{"formula": "trigonal Ba₂MgH₆ (0001)", "sg": "P3̄m1", "case": "Ba termination above 3 H", "xc": "DFT (r2SCAN)", "surface energy σ [J m⁻²]": 0.38}
{"formula": "monoclinic Ge₂SiS₄ (100)", "sg": "P2₁/c", "case": "Ge termination above S", "xc": "r2SCAN+rVV10", "surface energy σ [J m⁻²]": 0.18}